PBEsol gives cubic YLaAgCu (F-43m) a direction-averaged ωp of 4.644 eV, a bulk resistivity × MFP, directional mean of 12.20 10⁻¹⁶ Ω m², a Hill-averaged Poisson ratio of 0.349, a longitudinal sound velocity vl (polycrystalline) of 3.689 km/s, a transverse sound velocity vt of the polycrystalline aggregate of 1.775 km/s and a θD^el of 207.6 K. PBEsol predicts that cubic IrGe2 (Fm-3m) has a direction-averaged ωp of 6.224 eV, a bulk resistivity × MFP, directional mean of 10.83 10⁻¹⁶ Ω m², a Hill-averaged Poisson ratio of 0.423, a longitudinal sound velocity vl (polycrystalline) of 4.194 km/s, a transverse sound velocity vt of the polycrystalline aggregate of 1.535 km/s and a θD^el of 201.1 K. PBEsol predicts that cubic YPd4Ag (F-43m) has a direction-averaged ωp of 4.517 eV, a bulk resistivity × MFP, directional mean of 11.56 10⁻¹⁶ Ω m², a Hill-averaged Poisson ratio of 0.320, a longitudinal sound velocity vl (polycrystalline) of 4.779 km/s, a transverse sound velocity vt of the polycrystalline aggregate of 2.462 km/s and a θD^el of 319.1 K. PBEsol predicts that tetragonal TaNiRhZn (I-4m2) (cell parameters taken from TaIrRhZn) (remark: doubtful) has a direction-averaged ωp of 2.446 eV, a Drude plasma frequency for light polarized in the basal plane of 2.224 eV and a bulk resistivity × MFP, directional mean of 23.91 10⁻¹⁶ Ω m². PBEsol gives cubic SrZn5 (F-43m) a direction-averaged ωp of 6.697 eV and a bulk resistivity × MFP, directional mean of 10.64 10⁻¹⁶ Ω m². PBEsol gives ZrTaV4 (F-43m) a direction-averaged ωp of 3.777 eV, a bulk resistivity × MFP, directional mean of 7.912 10⁻¹⁶ Ω m², a Hill-averaged Poisson ratio of 0.455, a longitudinal sound velocity vl (polycrystalline) of 4.827 km/s, a transverse sound velocity vt of the polycrystalline aggregate of 1.385 km/s and a θD^el of 189.7 K. r²SCAN predicts that trigonal In3NAsSb (P3m1) (under uniaxial strain of -1% in the [1-100] direction) (remark: doubtful) has a direction-averaged ωp of 2.050 eV. PBEsol gives tetragonal Y3Ir2Cu (P4/mmm) a direction-averaged ωp of 4.519 eV, a Drude plasma frequency for light polarized in the basal plane of 4.646 eV, a free-carrier plasma energy in the c direction of 4.255 eV, a bulk resistivity × MFP, directional mean of 13.37 10⁻¹⁶ Ω m², an in-plane ρλ product of 11.83 10⁻¹⁶ Ω m² and an out-of-plane (c-axis) ρλ product of 18.08 10⁻¹⁶ Ω m². PBEsol gives cubic Zr3AlC (Pm-3m) a direction-averaged ωp of 3.447 eV, a bulk resistivity × MFP, directional mean of 18.33 10⁻¹⁶ Ω m², a Hill-averaged Poisson ratio of 0.254, a longitudinal sound velocity vl (polycrystalline) of 6.702 km/s, a transverse sound velocity vt of the polycrystalline aggregate of 3.849 km/s and a θD^el of 485.6 K. r²SCAN gives tetragonal TiZrGe (P4/nmm) (cell parameters taken from TiVGe) a direction-averaged ωp of 4.193 eV, a Drude plasma frequency for light polarized in the basal plane of 4.175 eV, a free-carrier plasma energy in the c direction of 4.230 eV, a bulk resistivity × MFP, directional mean of 13.96 10⁻¹⁶ Ω m², an in-plane ρλ product of 14.42 10⁻¹⁶ Ω m² and an out-of-plane (c-axis) ρλ product of 13.13 10⁻¹⁶ Ω m². PBEsol gives cubic In3Li (Pm-3m) a direction-averaged ωp of 8.840 eV and a bulk resistivity × MFP, directional mean of 8.457 10⁻¹⁶ Ω m². PBEsol predicts that SrSiSn3 (Fmm2) (on the lattice of SrAlSn3) has a direction-averaged ωp of 5.509 eV and a bulk resistivity × MFP, directional mean of 14.33 10⁻¹⁶ Ω m². PBEsol predicts that cubic TiV4W (F-43m) has a direction-averaged ωp of 3.471 eV, a bulk resistivity × MFP, directional mean of 8.956 10⁻¹⁶ Ω m², a Hill-averaged Poisson ratio of 0.401, a longitudinal sound velocity vl (polycrystalline) of 5.546 km/s, a transverse sound velocity vt of the polycrystalline aggregate of 2.257 km/s and a θD^el of 315.7 K. PBEsol gives tetragonal HfNbCu (P4/nmm) (remark: doubtful) a direction-averaged ωp of 5.361 eV and a Drude plasma frequency for light polarized in the basal plane of 6.033 eV. PBEsol gives trigonal In2GaAs2Sb (P-3m1) (under +2.25% shear between [0001] and [1-100]) (remark: doubtful: differences from other cells or methods may come from unequal k-meshes, smearings or other settings) a direction-averaged ωp of 6.162 eV and a bulk resistivity × MFP, directional mean of 12.70 10⁻¹⁶ Ω m². PBEsol predicts that cubic TaMoW2 (Fm-3m) has a direction-averaged ωp of 7.277 eV, a bulk resistivity × MFP, directional mean of 8.486 10⁻¹⁶ Ω m², a Hill-averaged Poisson ratio of 0.313, a longitudinal sound velocity vl (polycrystalline) of 5.160 km/s, a transverse sound velocity vt of the polycrystalline aggregate of 2.692 km/s and a θD^el of 355.9 K. r²SCAN predicts that trigonal In3TeIS (P3m1) (cell parameters taken from In3TeSeS) has a direction-averaged ωp of 3.719 eV, a Drude plasma frequency for light polarized in the basal plane of 4.023 eV, a free-carrier plasma energy in the c direction of 3.020 eV, a bulk resistivity × MFP, directional mean of 22.84 10⁻¹⁶ Ω m², an in-plane ρλ product of 19.53 10⁻¹⁶ Ω m² and an out-of-plane (c-axis) ρλ product of 34.54 10⁻¹⁶ Ω m². PBEsol predicts that BaAu2BAs (I4mm) has a direction-averaged ωp of 2.635 eV, a Drude plasma frequency for light polarized in the basal plane of 3.132 eV, a free-carrier plasma energy in the c direction of 1.100 eV, a bulk resistivity × MFP, directional mean of 36.33 10⁻¹⁶ Ω m², an in-plane ρλ product of 27.23 10⁻¹⁶ Ω m² and an out-of-plane (c-axis) ρλ product of 109.6 10⁻¹⁶ Ω m². PBEsol gives rhombohedral Ga2NAs (R3m) (12 GPa) (remark: doubtful) a direction-averaged ωp of 2.952 eV and a Drude plasma frequency for light polarized in the basal plane of 3.266 eV. r²SCAN predicts that trigonal In2Au2Sn (P-3m1) has a direction-averaged ωp of 8.104 eV, a Drude plasma frequency for light polarized in the basal plane of 8.337 eV, a free-carrier plasma energy in the c direction of 7.618 eV, a bulk resistivity × MFP, directional mean of 9.452 10⁻¹⁶ Ω m², an in-plane ρλ product of 8.964 10⁻¹⁶ Ω m² and an out-of-plane (c-axis) ρλ product of 10.61 10⁻¹⁶ Ω m². PBEsol predicts that PdIn2 (I4/mcm) has a direction-averaged ωp of 6.463 eV, a Drude plasma frequency for light polarized in the basal plane of 6.839 eV, a free-carrier plasma energy in the c direction of 5.638 eV, a bulk resistivity × MFP, directional mean of 11.45 10⁻¹⁶ Ω m², an in-plane ρλ product of 10.74 10⁻¹⁶ Ω m² and an out-of-plane (c-axis) ρλ product of 13.18 10⁻¹⁶ Ω m². r²SCAN predicts that AlLaNi2As2 (P-3m1) (remark: doubtful: two programs disagree under PBEsol) has a direction-averaged ωp of 1.579 eV. r²SCAN predicts that Ca2PtSn (P4/mmm) has a direction-averaged ωp of 5.676 eV, a Drude plasma frequency for light polarized in the basal plane of 6.479 eV, a free-carrier plasma energy in the c direction of 3.562 eV, a bulk resistivity × MFP, directional mean of 15.90 10⁻¹⁶ Ω m², an in-plane ρλ product of 12.66 10⁻¹⁶ Ω m² and an out-of-plane (c-axis) ρλ product of 32.53 10⁻¹⁶ Ω m². PBEsol gives LaAuGe2 (R-3m) (remark: doubtful) a direction-averaged ωp of 3.220 eV, a Drude plasma frequency for light polarized in the basal plane of 3.370 eV and a free-carrier plasma energy in the c direction of 2.898 eV. r²SCAN predicts that monoclinic AgAl5 (C2/m) (cell parameters taken from NiAl5) (remark: doubtful) has a direction-averaged ωp of 9.114 eV. r²SCAN gives ThSi2-type BaGe2 (I41/amd) (remark: doubtful) a direction-averaged ωp of 2.666 eV, a Drude plasma frequency for light polarized in the basal plane of 2.881 eV and a free-carrier plasma energy in the c direction of 2.174 eV. PBEsol gives AuAg2Sn2Sb (R-3m) a direction-averaged ωp of 7.582 eV, a Drude plasma frequency for light polarized in the basal plane of 8.283 eV, a free-carrier plasma energy in the c direction of 5.937 eV, a bulk resistivity × MFP, directional mean of 9.131 10⁻¹⁶ Ω m², an in-plane ρλ product of 7.616 10⁻¹⁶ Ω m² and an out-of-plane (c-axis) ρλ product of 15.16 10⁻¹⁶ Ω m². PBEsol gives tetragonal WMo2 (P4/nmm) a direction-averaged ωp of 8.004 eV, a Drude plasma frequency for light polarized in the basal plane of 8.042 eV, a free-carrier plasma energy in the c direction of 7.928 eV, a bulk resistivity × MFP, directional mean of 6.863 10⁻¹⁶ Ω m², an in-plane ρλ product of 6.946 10⁻¹⁶ Ω m² and an out-of-plane (c-axis) ρλ product of 6.703 10⁻¹⁶ Ω m². PBEsol predicts that tetragonal LaZnGe3 (I-4m2) has a direction-averaged ωp of 4.756 eV, a Drude plasma frequency for light polarized in the basal plane of 4.733 eV, a free-carrier plasma energy in the c direction of 4.801 eV, a bulk resistivity × MFP, directional mean of 14.72 10⁻¹⁶ Ω m², an in-plane ρλ product of 14.92 10⁻¹⁶ Ω m² and an out-of-plane (c-axis) ρλ product of 14.32 10⁻¹⁶ Ω m². PBEsol gives Al2Ni3As (R-3m) (on the lattice of Mg2Ni3As) a direction-averaged ωp of 4.194 eV, a Drude plasma frequency for light polarized in the basal plane of 3.433 eV, a free-carrier plasma energy in the c direction of 5.404 eV, a bulk resistivity × MFP, directional mean of 14.35 10⁻¹⁶ Ω m², an in-plane ρλ product of 18.03 10⁻¹⁶ Ω m² and an out-of-plane (c-axis) ρλ product of 10.19 10⁻¹⁶ Ω m². r²SCAN gives monoclinic TiGeSi (C2/m) (remark: doubtful) a direction-averaged ωp of 6.032 eV. r²SCAN predicts that rhombohedral Ge3C (R3m) (uniaxial ε_[11-20] = -2.25%, ε⊥ = 0) has a direction-averaged ωp of 2.034 eV, a bulk resistivity × MFP, directional mean of 61.85 10⁻¹⁶ Ω m², an E_strain of 4.800 meV per atom and a uniaxial stress (+ tensile, − compressive) of -4.004 GPa.